Computed values

PBEsol gives Si diffusion along the Rh(111)/N-terminated WC-type TaN(0001) coincidence interface (16:13 supercell match, relative rotation 13.9°, with the strain (1.5% and 1.5%) applied to TaN) (remark: the same calculation in r2SCAN missed its lab check; an idealized interface) an Em of the Si–vacancy complex on Rh sites, ∥ [1̄01] of 1.74 eV and an Em of the Si–vacancy complex on Rh sites, ∥ [12̄1] of 1.74 eV.